DFT results

At the r²SCAN level, the (101) surface plane of tetragonal VMo4GeSi2 (space group I4/mcm) (6.5 Å thick film) shows a surface energy γ of 2.2 J m⁻².
According to r²SCAN, the (11-20) surface plane of rhombohedral Ba2PtGa (space group R3m) (9.0 Å thick film) has a surface energy γ of 0.5 J m⁻².